Calculated properties

zinc blende BP, Ta_B defect
functional: DFT-HSE06
distance from the Ta atom to its nearest neighbour, P (charge +2): 2.26 Å
displacement of the Ta atom from the lattice site (charge +2): 0.87 Å
distance from the Ta atom to its nearest neighbour, P (charge +1): 2.25 Å
displacement of the Ta atom from the lattice site (charge +1): 1.01 Å